Computed values

V_Al near the Al2O3/Al0.25Ga0.75N(0001) interface, 3.4 Å into the Al0.25Ga0.75N from interface 1 (Ga-face (0001) Al0.25Ga0.75N against Al2O3), site bonded to 4 N by DFT (r2SCAN) (remark: one site in one model; the defect moves or rebonds away from this site; a broken-symmetry spin state; the same calculation in HSE06 missed its lab check) → effective correlation energy U (charge +2) -0.70 eV, effective correlation energy U (charge +1) 0.36 eV
wurtzite InN [P63mc], interstitial Pt by DD-RSH-CAM → distance from the Pt atom to its nearest neighbour, N (charge +2) 1.84 Å, distance from the Pt atom to its nearest neighbour, N (charge +1) 1.93 Å
single Cu adatom at a square-microfacet (A-type) step on the Mg(0001) surface by transition-state theory on RPBE with r2SCAN+rVV10's prefactor (remark: the same calculation in r2SCAN+rVV10 missed its lab check on barriers; the adatom is metastable, as it's lower once it enters or rearranges the surface) → rate per path of hopping along the step's foot (25 °C) 88000 s⁻¹, rate per path of hopping along the step's foot (100 °C) 3e+06 s⁻¹, rate per path of hopping along the step's foot (250 °C) 1.7e+08 s⁻¹, rate per path of hopping along the step's foot (400 °C) 1.5e+09 s⁻¹
Ga7AlAs8 [F-43m, cubic], point defect W_i, chemically ordered alloy by r2SCAN with HSE06 band edges (remark: a lower state may be missing) → zero phonon line (hole capture at charge 0) 0.84 eV, relaxation energy (hole capture at charge 0) 0.16 eV, mean phonon energy (hole capture at charge 0) 20 meV, lower bound on the Huang Rhys factor (hole capture at charge 0) 7.7, classical barrier to nonradiative capture (hole capture at charge 0) 0.74 eV, emission width at 300 K (hole capture at charge 0) 0.22 eV
bcc-Mo Σ19 (116)[1-10] symmetric tilt grain boundary containing Zn, substitutional at Mo site, 3.27 solute atoms/nm² by PBEsol + Landauer transport (remark: the same calculation in r2SCAN missed its lab check on pure metals' clean boundaries; the solute changed the boundary's structure; may not be converged; the boundary changed form in its last relaxation) → specific resistance added to the clean boundary's -0.060 fΩ m², specific resistance 0.759 fΩ m², mean electron reflection probability 49.2 %, Landauer conductance per area 0.6478 ×10¹⁵ S/m²
one W adatom on the Au(111) surface biaxially compressed by 1.5% by r2SCAN+rVV10 → energy in the hcp hollow less that in the fcc hollow 0.047 eV
bare Rh(111), band of the skeletal bend at Ni bonded to three C and three Rh (mixed with the skeletal bend at C bonded to Ni and O; Rh-C stretch of C bonded to Ni, O and Rh; one mode per cell) at the reacting site after the step Ni(CO)4 → Ni(CO)3* + CO*, 1.0 nm² cell by DFT-PBEsol (remark: such values missed their lab check in r2SCAN+rVV10; the product may have lower forms) → harmonic wavenumber 484 cm-1
bilayer of WSSe (Se-W-S from the bottom) on WSSe (S-W-Se from the bottom) midway between AbA BcB and AbA CaC stacking, compressed along the stacking direction at 2 GPa, stacking written bottom first, anions in caps by rev-vdW-DF2 (remark: not checked against measurements; sensitive to the choice of valence shells) → energy (enthalpy) relative to AbA BcB stacking 26.35 meV per unit cell, interlayer spacing between the facing atomic planes 3.129 Å
NH2 adsorbed on the clean α-Al2O3(1-102) surface, non-dissociative adsorption, θ = 0.82 nm⁻² by r2SCAN+rVV10 → deformation energy of the surface 0.27 eV, deformation energy of the adsorbate 0.09 eV, interaction energy of the deformed adsorbate and surface -1.92 eV, nonlocal dispersion term of the adsorption energy -0.13 eV, zero-point energy change on adsorption 0.14 eV, highest harmonic wavenumber of the adsorbate 3546 cm-1
amorphous In-Ga-Zn oxide (In:Ga:Zn = 1:4:1), Ga atom (bonded to 4 O; 3.90 Å from the defect) at interstitial H (charge +1; as a hydroxyl; nearest metals Ga at 2.5 Å, Ga at 2.6 Å, Ga at 2.6 Å, Ga at 3.1 Å and Ga at 3.2 Å) by HSE06 on r2SCAN geometries (remark: such values missed their lab check; a learned potential made the glass) → quadrupole coupling C_Q of ⁷¹Ga 17.2 MHz
hydroxylated β-Ga2O3(010), with 5.8 terminal OH and 5.8 bridging OH per nm², Al atom (in C2H6Al; bonded to 2 C, and to 3 O of the surface) of the adsorbed product of the step O-H* + AlMe3 → O-AlMe2* + CH4, coverage 0.73 per nm² by r2SCAN+rVV10 (remark: the product may have lower forms) → shortest bond length Al-C 1.99 Å, longest bond length Al-C 2.00 Å, shortest bond length Al-O (to the surface) 1.87 Å, longest bond length Al-O (to the surface) 2.01 Å, height above the adsorbate-free surface's top heavy atom 0.1 Å
Ge-I, point defect Ti_Ge by DFT (r2SCAN) → unpaired electrons (charge 0) 0.0, unpaired electrons (charge -1) 1, local moment on the Ti atom (charge -1, in its PAW sphere) 0.80 μB